Calculated properties

amorphous HfO2 with 6.7 OH/nm², reaction C6H11* + H2 → C6H12 + H* at a full inhibitor layer of 3-hexyne (bound by hexyne + H* → C6H11*; 2.5 per nm²), 1.19 nm² of surface per supercell by rev-vdW-DF2//r²SCAN+rVV10 (remark: r2SCAN+rVV10 missed its lab check on layers' densities and losses; a higher saddle may lie on the way; one patch of a glass that a learned potential made) -> reaction barrier from the adsorbed state 2.90 eV, apparent barrier (transition state vs. separated reactants) 2.83 eV
amorphous InGaZnO4 of low density (5.24 g/cm³), Ga atom (neighbours O at 1.81, 1.82 and 1.85 Å; nearest metal Zn at 3.05 Å; 1.92 Å from the defect) at an O vacancy (charge +1; the missing O was bonded to 2 Ga and 2 Zn; nearest metals Ga at 1.7 Å, Ga at 1.9 Å, Zn at 2.5 Å, Zn at 3.3 Å and Zn at 3.7 Å) by r2SCAN (remark: not checked against measurements; a learned potential made the glass; this method's Ga and In couplings were 30 to 70% too small in two measured radicals; the isotropic part lacks core polarization; this form is never the stable one in HSE06) -> isotropic hyperfine coupling a_iso of gallium-69 571 MHz, smallest-magnitude principal component of the ⁶⁹Ga HFC tensor 530 MHz, ⁶⁹Ga hyperfine coupling A_yy (intermediate-magnitude principal value) 534 MHz, ⁶⁹Ga HFC tensor principal value of greatest magnitude 649 MHz
strontium- and silicon-codoped wurtzite AlN, with 4.17% and 4.17% of cation sites occupied, respectively, stress-free, Al44Sr2Si2N48 SQS supercell, one configuration, monodomain by r2SCAN (remark: not checked against measurements) -> stress-form piezoelectric constant (e33) 1.46 C/m2, stress-form piezoelectric constant (e31) -0.49 C/m2, stress-form piezoelectric constant (e15) -0.35 C/m2, effective thin-film piezoelectric coefficient e31,f -0.92 C/m2
4L MoS2 (AbA/BcB/AbA/BcB), site letters run upward, cations lowercase and anions uppercase, doped between two symmetric gate electrodes, Fermi statistics at 300 K, nuclei fixed by rev-vdW-DF2 with spin-orbit coupling (remark: not checked against measurements) -> layer-resolved hole fraction (layer 1 from the bottom, n_h = 3×10¹³ cm⁻²) 0.16, layer-resolved hole fraction (layer 2 from the bottom, n_h = 3×10¹³ cm⁻²) 0.36, layer-resolved hole fraction (layer 3 from the bottom, n_h = 3×10¹³ cm⁻²) 0.32, layer-resolved hole fraction (layer 4 from the bottom, n_h = 3×10¹³ cm⁻²) 0.17, layer-resolved hole fraction (layer 1 from the bottom, n_h = 1×10¹³ cm⁻²) 0.12, layer-resolved hole fraction (layer 2 from the bottom, n_h = 1×10¹³ cm⁻²) 0.41